Computed values

crystal & system & functional & remark & Hf 4f7/2 core-level shift with respect to Hf bound to 4 N in gas-phase TEMAH [eV] & initial-state part of the Hf 4f7/2 shift (relative to Hf bonded to 4 N in gaseous Hf(NEtMe)4) [eV] & final-state (screening) part of the Hf 4f7/2 shift (relative to Hf bonded to 4 N in gaseous Hf(NEtMe)4) [eV] \\
\hline
hydroxylated m-HfO2(-111) with terminal and bridging OH coverages of 2.3 and 2.3 nm⁻² & Hf atom (in C9H24HfN3O3; bonded to 3 N, and to 2 O of the surface) of the adsorbed product of the step O-Hf(NEtMe)3* + O3 → O-Hf(NEtMe)2(NMeCHMe-OOOH)* (earlier: Hf(NEtMe)4 binds at O-H and loses NEtMe as HNEtMe), coverage 0.76 per nm² & r2SCAN ΔSCF on r2SCAN+rVV10 geometries & not checked against measurements; the product may have lower forms; less sure for a transition metal in a compound & 0.69 & 1.52 & -0.83 \\